DFT results

| compound | space group | case | functional | result | experimental value |
|---|---|---|---|---|---|
| Fe5CoNi2B8 | Pm | -1% [100] uniaxial strain | PBEsol | lattice constant a 5.185 Å; lattice constant b 3.004 Å; lattice constant c 7.872 Å; density 7.341 g/cm³; mean distance to the nearest neighbour 1.950 Å; shortest distance from Co to its first shell of neighbours 2.087 Å | - |
| Ba2ZrTiO6 | P4mm | initially P4mm | PBE | calculated smallest direct gap 2.386 eV | - |
| TiO2 | P3121 | - | WC | electron effective mass 1.15 m_e | TiO2 (anatase, I41/amd): electron mass 1 m_e (smallest effective mass, slightly oxygen-deficient) |
| Mo4Ag | Fmmm | +1.5% [010] uniaxial strain | PBE | volume 16.3 Å³/atom | - |